DFT results

SrNi2Cu3 [No. 191] | LAK (remark: doubtful) | density of states within about 0.2 eV of the Fermi level: 0.535 states/eV per atom
Zn6SeTe5 [No. 156] | DFT (r2SCAN) (remark: without LO-TO splitting) | top optical phonon: 222 cm⁻¹
CaSiGeO5 [No. 15] | hybrid DFT (HSE06) | calculated band gap: 5.7 eV
TiCuRhGa [No. 216] | PET-OMAD-S (machine-learned potential) | energy of formation: -0.5 eV per atom
Zn5CdO6 [No. 155] | PET-OMat-S (machine-learned potential) | highest zone-centre vibration of the computed cell: 554.3 cm⁻¹
Sr4TeSe3 [No. 166] | DFT (LDA) | calculated smallest direct gap: 2.051 eV
Sn2GePb5 [Pm], +4.5% biaxial strain in the (001) plane | HSE03 | volume: 40 Å³ per atom
AgInSn [No. 46] | HISS (remark: doubtful: differences from other cells or methods may come from unequal k-meshes, smearings or other settings) | highest zone-centre vibration of the computed cell: 164.9 cm⁻¹